With DFT-r2SCAN, we obtain for UPtGe (Imm2, orthorhombic) a unscreened plasma energy of free electrons of 0.88 eV, a least unscreened plasma energy over polarisations of 0.71 eV, a lowest plasmon of 14.73 eV, a sunlight absorbed by an opaque piece of 47 %, a daylight through a 10 nm film of 22 % and a width of hyperbolic range of 0.00 eV.
Calculations on Y2Ti4Ga3C3 (C2/c, monoclinic) with DFT-r2SCAN yield a band centre from the Fermi level (filled shells, Ga 4p) of -2.73 eV, an electrons per atom (filled shells, C 2p) of 3.3 and a band centre from the Fermi level (filled shells, C 2p) of -3.05 eV.